DFT results

Q: What does HSE give for ScHf2Rh4Zn (10-10) (space group R-3m, No. 166) (6.4 Å thick)?
A: The electron work function is 3.64 eV.

Q: What does r²SCAN give for a slab model of the (11-20) surface of BaLaPd2Ga2 (with a thickness of about 9 Å)?
A: The electron work function is 2.87 eV.

Q: What does r²SCAN give for Nb2Co7 (001) (space group C2/m, No. 12) (5.8 Å thick) (remark: doubtful)?
A: The electron work function is 4.80 eV.

Task: estimate the r²SCAN result for Mg3Ni2In2 (0001) (space group R-3m, No. 166) (13.9 Å thick).
Answer: electron work function 2.70 eV

Task: estimate the r²SCAN result for titanium(II) selenide (11-20) (space group P-6m2, No. 187) (8.4 Å thick).
Answer: electron work function 3.87 eV

Task: estimate the GGA-PBEsol result for the (0001) surface of SnGe (space group P63/mmc) (21.2 Å film, hydrogen-capped) (remark: doubtful).
Answer: electron work function 4.40 eV

Task: estimate the HSE result for Ti2Pt3 (001) (space group Cmcm, No. 63) (6.9 Å thick).
Answer: electron work function 4.42 eV

Q: What does GGA-PBEsol give for a (001) film of HfGe (about 10 Å thick)?
A: The electron work function is 3.67 eV.

Q: What does v2-sregTM give for YCuP (11-20) (space group P-6m2, No. 187) (11.7 Å thick)?
A: The electron work function is 3.88 eV.

Q: What does HSE give for YIr2O6 (11-20) (space group P-31m, No. 162) (7.8 Å thick) (remark: not the ground state; doubtful: this k-mesh is coarse for a metal)?
A: The electron work function is 5.42 eV.

Task: estimate the GGA-PBEsol result for the (101) surface of Ba9In4 (space group I4/m) (10.8 Å film).
Answer: electron work function 2.27 eV

Task: estimate the r²SCAN result for the (100) surface of RuRh2Pt (space group I4/mmm) (3.8 Å film).
Answer: electron work function 5.33 eV

Q: What does HISS give for La3RuSn (010) (space group P21/m, No. 11) (3.6 Å thick)?
A: The electron work function is 2.21 eV.

Q: What does GGA-PBEsol give for P substituting for S (next to 1 Hf and 2 Zr) in a sheet of HfZrTaS6 (1 in 18) (remark: doubtful)?
A: The electron work function is 5.34 eV.

Q: What does r²SCAN give for Co2Pt2Ni5 (100) (space group C2/m, No. 12) (10.2 Å thick)?
A: The electron work function is 4.46 eV.

Task: estimate the rVV10 result for a sheet of PtV2S6 (space group C2/m) (2 layers).
Answer: electron work function 5.67 eV